{"formula": "stannite InZn₂CuS₄", "sg": "I-42m, tetragonal", "case": "phosphorus substituting for sulfur (P_S)", "xc": "the study of a defect (r2SCAN, along one configuration coordinate)", "Huang-Rhys factor of the defect": 7.5, "room-temperature spectral width of the acceptor emission [eV]": 0.24}
{"formula": "rhombohedral N₃S₃F₃", "sg": "R-3, rhombohedral", "case": "carbon substituting for nitrogen (C_N)", "xc": "the study of a defect (r2SCAN+rVV10, along one configuration coordinate)", "Huang-Rhys factor of the defect": 12.4, "room-temperature spectral width of the acceptor emission [eV]": 0.608}
{"formula": "orthorhombic NbCuK₂Se₄", "sg": "Fddd, orthorhombic", "case": "zirconium substituting for niobium (Zr_Nb)", "xc": "the study of a defect (r2SCAN+rVV10, along one configuration coordinate)", "Huang-Rhys factor of the defect": 14.5, "room-temperature spectral width of the acceptor emission [eV]": 0.28}
{"formula": "RbYTe2", "sg": "R-3m", "case": "Sb on Te's site", "xc": "r2SCAN+rVV10", "Huang-Rhys factor of the defect": 18.2, "room-temperature spectral width of the acceptor emission [eV]": 0.31}
{"formula": "monoclinic C₆H₁₂O", "sg": "Pc, monoclinic", "case": "boron substituting for carbon (B_C)", "xc": "the study of a defect (r2SCAN+rVV10, along one configuration coordinate)", "Huang-Rhys factor of the defect": 15.0, "room-temperature spectral width of the acceptor emission [eV]": 0.931}
{"formula": "tetragonal Al₁₄Sr₁₂O₃₃", "sg": "I-4, tetragonal", "case": "nitrogen substituting for oxygen (N_O)", "xc": "the study of a defect (r2SCAN, along one configuration coordinate)", "Huang-Rhys factor of the defect": 29.3, "room-temperature spectral width of the acceptor emission [eV]": 0.639}
{"formula": "monoclinic Re₂OsCsSe₄Cl₃", "sg": "Cc, monoclinic", "case": "arsenic substituting for selenium (As_Se)", "xc": "the study of a defect (r2SCAN+rVV10, along one configuration coordinate)", "Huang-Rhys factor of the defect": 17.2, "room-temperature spectral width of the acceptor emission [eV]": 0.35}
{"formula": "monoclinic Zn₂CdSe₃", "sg": "Cc, monoclinic", "case": "arsenic substituting for selenium (As_Se)", "xc": "the study of a defect (r2SCAN+rVV10, along one configuration coordinate)", "Huang-Rhys factor of the defect": 13.8, "room-temperature spectral width of the acceptor emission [eV]": 0.30}